First-principles data

Sr3ZrAl2O9 in P-3m1, neutral vacancy on the aluminum sublattice, supercell size: 45 atoms by TM => density of states within about 0.4 eV of the Fermi level 0.703 states/eV per atom
full-Heusler Co2FeAl, silver on the cobalt site, 12.5% Ag doping by PBEsol+SOC => density of states within about 0.4 eV of the Fermi level 0.629 states/eV per atom, net spin moment of the cell 19.78 μB, largest spin moment on one atom 2.758 μB, largest orbital moment on one atom, in size 0.055 μB
Zr6NbMoC8 in C2/m, neutral niobium-on-zirconium antisite defect (site 3 of 3), supercell size: 48 atoms by optPBE-vdW => density of states within about 0.4 eV of the Fermi level 0.268 states/eV per atom
AsP3 in R3m by BEEF-vdW => density of states within about 0.4 eV of the Fermi level 0.158 states/eV per atom